DFT results

crystal  symmetry  case  theory  remark  result  lab value
In2Al3PAs4  Imm2  -  PBEsol  -  minimum optical phonon frequency ω_min at the Γ point (imaginary modes negative) 47.59 cm⁻¹  -
InAlPAs  Pmm2  -  PBE  -  length of lattice vector a 4.107 angstrom; lattice parameter b 4.137 angstrom; unit-cell edge length c 5.846 angstrom  -
BaCl2  -  (001) film, about 9 Å thick, with F for the outermost Cl  PBEsol  -  E_vac − E_CBM 1.24 eV  -
(110) AgCoAl surface  I4mm  8.2 Å film  r²SCAN  -  DOS within ~0.2 eV of E_F 0.647 states/eV per atom  -
(001) scheelite ZrGeO4 surface  -  10.5 Å film  HSE06@PBE  -  IP 8.75 eV  -
SnSi3Ge4  P-43m  neutral Si on the Ge site, 32-atom cell, from the pure elements  PBEsol  -  energy of formation 0.03 eV  -
tetragonal WSi2  I4/mmm  (100) surface, 6.5 Å film  PBE  -  mean nearest-neighbour (NN) spacing 2.555 angstrom; vertical distance between the film's topmost and bottommost nuclei 4.792 angstrom; shortest nearest-neighbor distance 2.544 angstrom  -
KCo2SbAs  I4mm  -  PBEsol  -  atomic volume 20.5 Å^3/atom  -
TiNi2AuZn2  P4mm  neutral interstitial B atom, 24-atom cell  r²SCAN  -  DOS within ~0.4 eV of E_F 0.584 states/eV per atom  -
nickeline (NiAs)  -  (11-20) surface, 5.5 Å film  PBE  -  E_vac − E_F 4.81 eV  -
LiNi2Sn  Fm-3m  -  PBEsol  -  DOS within ~0.2 eV of E_F 0.636 states/eV per atom; Fermi-surface average of v_F 5.214 10⁵ m/s  -
(010) GeSi3 surface  P21/m  7.8 Å film, hydrogen-capped  HSE06  -  calculated direct band gap 2.689 eV  -
SnGeSe2  Pmc21  sheet, 2 layers  rev-vdW-DF2  doubtful  cleavage energy 0.52 J m-2  -
MgZn3O4  Pm  Al dopant on a Zn site (site 2 of 3), 1 in 12  PBEsol  -  length of lattice vector a 5.188 angstrom; lattice parameter b 3.246 angstrom; unit-cell edge length c 5.609 angstrom; mean dopant-site bond length (CN = 4) 1.801 angstrom; change in average atomic volume 0.057 %  -
TiMo3S8  P-6m2  Nb dopant on a Mo site (site 2 of 2), 16.7% Nb  rev-vdW-DF2  -  DOS within ~0.4 eV of E_F 0.239 states/eV per atom  -
AlCu  R-3m  Ir substituting for Al, 1 in 16  PBE  -  DOS within ~0.4 eV of E_F 0.333 states/eV per atom  -
B6P5N  P31m  -  PBE  -  volumetric mass density 3.029 g cm⁻³; mean nearest-neighbour (NN) spacing 1.805 angstrom; length of lattice vector a 5.367 angstrom; unit-cell edge length c 5.136 angstrom; average bond length from N to its 4 closest atoms 1.634 angstrom; average bond length from P to its 4 closest atoms 1.971 angstrom  -
NaLiTa2O6  R3  -  LDA  -  orientationally averaged effective hole mass (harmonic average) 2.401 m0  -
(0001) layered hexagonal AlN surface  P63/mmc  6.3 Å film  PBE  -  E_vac − E_CBM 2.25 eV  AlN (phase not stated): electron affinity = 1.9 eV (clean surface, approximate)
1T-HfS2  P-3m1  sheet, 2 layers  r²SCAN  -  IP 6.64 eV  -
ScAl3O6  Cm  -  SCAN  -  atomic volume 9.6 Å^3/atom  -
(100) K2NiAs2 surface  Cmcm  9.6 Å film  PET-OMat-S+D3(BJ) (machine-learned potential)  -  γ_surf 0.48 J m-2  -
C14 HfOs2  -  Ti dopant on a Hf site, 1 in 12  PW91  -  DOS within ~0.4 eV of E_F 0.909 states/eV per atom  -
calcite-type MnCO3  -  neutral Mn vacancy, 40-atom cell  r²SCAN  -  mean outward relaxation of the nearest neighbours around the defect 0.228 angstrom; max. displacement of host atoms 0.313 angstrom  -
CrF3  R-3c  -  PBEsol  -  atomic volume 11.5 Å^3/atom  -
TaNbN  P31m  -  PET-MAD-S 1.6 (machine-learned potential)  -  elastic stiffness coefficient c44 115.4 GPa; polycrystalline Poisson's ratio ν (Hill average) 0.313; speed of sound (longitudinal, polycrystalline) 5.502 km/s; transverse elastic wave velocity in the polycrystal 2.872 km/s; Debye temperature (elastic) 402.5 K  -
wurtzite MgO  -  -  HSE06  -  calculated maximum bandgap in the neighbourhood of the Fermi energy 5.097 eV; calculated HOMO-LUMO gap 5.097 eV  MgO (rock-salt, Fm-3m): band gap = 7.8 eV (approximate)
(001) PdSi surface  P213  7.3 Å film  PBEsol  doubtful: it includes the strain energy of another functional's geometry  γ_surf 0.83 J m-2  -
(11-20) Si2CGe surface  R3m  6.8 Å film  PBEsol  -  DOS within ~0.2 eV of E_F 0.195 states/eV per atom  -
(11-20) CdHgSeTe surface  R3m  8.9 Å film  PET-OMat-S (machine-learned potential)  -  γ_surf 0.13 J m-2  -
AlIn3P2As2  Pm  -  PET-OMat-S (machine-learned potential)  -  atomic volume 26.3 Å^3/atom  -
ZrSn3O8  R-3  -  rigid-ion Morse (force field)  doubtful: the cell and its end members may not have kept one structure  mixing energy relative to SnO2 and ZrO2 in the Pa-3 structure -6.574 meV atom⁻¹  -